Calculated properties

Formula, Space group, System, Functional, Substitution energy [eV]
L12 CoPt3, -, "Au at the Pt position (Au_Pt), 1 out of 24", PET-OMat-S (machine-learned potential), 0.52
CaCu2As2, Cmme, "Co substituting for Cu (5-fold site), 1 in 12", r2SCAN+rVV10, -0.11
trigonal Zr6RuTe2, No. 157, "Cl at the Te position (Cl_Te), 1 out of 6", HSE06, 1.90
hexagonal MgB2, -, "Y at the Mg position (Y_Mg), 1 out of 8", PET-OMAD-S (machine-learned potential), -1.09